Computed values

Within r2SCAN+rVV10, the (100) surface of LiLa3Y3Al3Se14 (space group P1) is found to have a specific surface energy of 0.64 J/m2.